Measurements on Ru (P63/mmc) find a work function of 4.52 eV (mean of literature values, surface cleanliness less certain).
Q: What does r2SCAN give for ruthenium(111) surface [#225] (slab thickness 15.3 Å, relaxed 1×1 surface cell, interlayer spacing at the cut 2.19 Å)?
A: The work function is 4.94 eV.

Task: estimate the r2SCAN result for O vacancy with added F near the amorphous HfO₂/amorphous InGa₃Zn₂O₈ interface (0.1 angstroms inside the HfO₂ (amorphous) from interface 2) (remark: one site in one model; shallow levels aren't counted).
Answer: stable charge across the gap of amorphous InGa3Zn2O8 1 e

Q: What does r2SCAN give for an In atom (with a share of the trapped electrons; neighbours O at 2.07, 2.17, 2.26 and 2.37 Å; nearest metal Ga at 2.65 Å; 1.45 Å from the defect) at an O vacancy (charge 0; the missing O was bonded to 1 In and 3 Ga; nearest metals In at 1.5 Å, Ga at 1.6 Å, Ga at 2.7 Å, Ga at 2.7 Å and Ga at 3.1 Å) in amorphous In-Ga oxide (In:Ga = 1:1) (remark: a learned potential made the glass; includes a lasting rearrangement of the glass)?
A: The gain of s electrons in the atom's sphere (relative to the same atom without the defect) is 0.17.

Task: estimate the transition-state theory on r2SCAN+rVV10 result for the reaction Ru(cymene)(chd) → RuC16H20* + H* + H* (in which further bonds part too; Ru(cymene)(chd) = (1,3-cyclohexadiene)(p-cymene)ruthenium) on clean W(110) surface (1.13 nm² slab cell, gas phase at 10 Pa) (remark: this method missed its lab check on sticking probabilities; crowded by its periodic images; from a constrained structure, not a true saddle; the adsorbed molecule has a nearly broken bond; with estimated vibrations).
Answer: Arrhenius activation energy of the reaction from the adsorbed state (250 °C) 0.87 eV, log10 of the prefactor of the reaction from the adsorbed state in s⁻¹ (250 °C) 13.7 and log10 of the rate constant of the reaction from the adsorbed state in s⁻¹ (250 °C) 5.3

Task: estimate the RPBE//rev-vdW-DF2 result for MoF6 adsorbed on Si-terminated tetragonal MoSi2(112) (remark: the same calculation in rev-vdW-DF2 missed its lab check).
Answer: adsorption energy (negative if bound) -1.92 eV and formation energy (against Mo(s), HF(g) and H2(g)) -3.06 eV

Q: What does harmonic transition-state theory on rev-vdW-DF2 give for the dissociation of adsorbed MoO₂Cl₂ into adsorbed MoO₂Cl and Cl on Zn-precovered Mo(110) (14.3 Zn atoms per nm²) (surface cell area 1.12 nm²) (remark: this method missed its lab check on clean surfaces' barriers; may be too fast, as any rise to the separated fragments isn't counted)?
A: The log10 of the forward rate constant in s⁻¹ (200 °C) is 10.9, the log10 of the forward rate constant in s⁻¹ (300 °C) is 11.3, the log10 of the forward rate constant in s⁻¹ (400 °C) is 11.5 and the log10 of the reaction probability per collision from the gas (300 °C) is 0.0.

Q: What does PBE0-D3(BJ) on r2SCAN+rVV10 geometries give for the reaction Si-Si + H2 → Si-H + H-Si of one molecule with one Si-Si bond in a-Si:H with C_H = 10 at.% (simulation cell: H₁₂Si₁₀₈) (at one representative 2.44 Å bond, attacked Si coordinated to 4 Si, leaving Si coordinated to 4 Si at 99°, 107° and 132° to that bond) (remark: barely checked against measurements; a learned potential made the glass; other bonds change too; probably about 0.2 eV too low, to judge by coupled cluster on molecules; the highest of 4 saddles)?
A: The activation barrier (from the molecule's lowest state beside the bond) is 2.34 eV.

Q: What does HSE06 ΔSCF on r2SCAN+rVV10 geometries give for a C atom (in C6H17HfN2Se; bonded to 3 H and N; one of 2 alike) of the adsorbed product of the step O-Hf(NEtMe)3* + H2Se → O-Hf(NEtMe)2(SeH)* + HNEtMe (earlier: Hf(NEtMe)4 binds at O-H and loses NEtMe as HNEtMe) on α-cristobalite SiO₂(101) with 4.9 Q³ silanols/nm² (surface coverage 0.61 nm⁻²) (remark: its lab check passed, but had no case like this; the product may have lower forms)?
A: The core-level C 1s binding energy (from the vacuum level of the adsorbate-free surface, calibrated to one measured line) is 290.61 eV.

Q: What does r2SCAN ΔSCF on r2SCAN+rVV10 geometries give for a surface Zn atom (bonded to 3 O, and to Cl of the adsorbate; 1.1 Å below the adsorbate-free surface's top heavy atom; one of 2 alike) beside the adsorbed product of the step O-H* + ZrCl4 → O-ZrCl3* + HCl on hydroxylated wurtzite ZnO(0001) (5.6 bridging OH/nm²) (surface coverage 0.92 nm⁻²) (remark: its lab check passed, but had no case like this; the slab has an unscreened polarization field; the slab's own field lowers the top's lines by roughly 0.2 eV against the substrate's; its calibration, in a metal, may not carry over; the product may have lower forms)?
A: The core-level Zn 2p3/2 binding energy (from the vacuum level of the adsorbate-free surface, calibrated to one measured line) is 1024.55 eV.

Q: What does HSE06 on r2SCAN geometries give for an O atom (bonded to 1 In, 2 Ga and 1 Zn at 1.83 to 2.30 Å) in amorphous InGaZnO_x (In/Ga/Zn molar ratio 2/1/3) (non-defective cell, melt-quench realization 1) (remark: such values missed their lab check; a learned potential made the glass)?
A: The quadrupole coupling C_Q of ¹⁷O is 3.66 MHz.

Q: What does r2SCAN+rVV10 give for the reaction AsH3(g) + CH3* → AsH2* + CH4(g) (exchange with a surface group; the molecule's H atom bonds to the surface group's C atom, and the rest of the molecule stays on the surface) at a surface In atom on otherwise bare InP(001)-(2×4) with surface heterodimers (with an H-terminated P neighbour, 2.77 nm² supercell)?
A: The H-C distance at the transition state (a bond that the reaction forms) is 1.47 Å, the As-H distance at the transition state (a bond that the reaction breaks) is 1.83 Å, the In-C distance at the transition state (a bond that the reaction breaks) is 2.39 Å and the lower bound on the transition state's imaginary frequency is 1207 cm-1.

Q: What does RPBE on rescaled r2SCAN geometries give for cleavage through a sheet of Zn on Al sites in the (111) plane of Al [Fm-3m] (3.63 Zn per nm² or 1 per 4 primitive cells of the plane, neutral cell, cut between atomic planes 2.30 Å apart) (remark: the same calculation in r2SCAN missed its lab check)?
A: The change in the relaxed work of separation per Zn atom (its segregation energy from the crystal to the new surface, negative if it embrittles) is -0.14 eV and the relative change in the relaxed work of separation (from the pure crystal's) is -5.0 %.

Task: estimate the HSE06 result for a C dopant on a B site (C_B) in cubic boron nitride (charge 0, spin 1/2, about C3v symmetry, nucleus: N with 4 B at 1.55 to 1.57 Å, 2.95 Å from the atom with the most spin, mean of 3 alike) (remark: this charge is never the stable one).
Answer: isotropic ¹⁴N hyperfine coupling a 2.92 MHz, axial ¹⁴N hyperfine coupling b (A∥ = a + 2b) 0.15 MHz, quadrupole coupling eQVzz/h of ¹⁴N 0.08 MHz, net spin on the atom (in its Voronoi cell) 0.001 electrons and net s spin on the atom (in its PAW sphere) 0.001 electrons

Task: estimate the r2SCAN+rVV10//rev-vdW-DF2 result for the breakup of surface-bound HfNBr into an adsorbed HfN fragment and one bromine adatom on the hafnium/nitrogen-terminated (100) face of HfN (remark: the same calculation in rev-vdW-DF2 missed its lab check; the program warned about an electronic state).
Answer: activation barrier from the adsorbed reactant 0.60 eV

Task: estimate the ωB97M-V//ωB97X-D3(BJ) result for the gas-phase dissociation SnCl2(NCMe) → SnCl2 + MeCN (NCMe: acetonitrile) (remark: not checked against measurements).
Answer: bond dissociation energy at 0 K 0.63 eV

Task: estimate the ωB97M-V//r2SCAN+rVV10 result for NH₂ on hydroxylated hexagonal La₂O₃(0001) at 10.0 OH nm⁻² (associative (non-dissociative) adsorption at 0.83 nm⁻²) (remark: not checked against measurements; one of several forms of this termination; the surface is metastable, as it has a lower form).
Answer: adsorption energy (negative if bound) -0.51 eV